- OH-terminated m-HfO<sub>2</sub>(-111) (terminal OH: 2.3 nm⁻², bridging OH: 2.3 nm⁻²), surface O atom (bonded to Hf, and to Si of the adsorbate; level with the adsorbate-free surface's top heavy atom) beside the adsorbed product of the step O-SiH2(NHtBu)* + H2O → O-SiH2(OH)* + tBuNH2 (earlier: SiH2(NHtBu)2 binds at O-H and loses NHtBu as tBuNH2), θ = 0.76 nm⁻²: r2SCAN+rVV10 (remark: the product may have lower forms) O–Hf bond length 2.02 Å, surface–adsorbate O–Si bond length 1.64 Å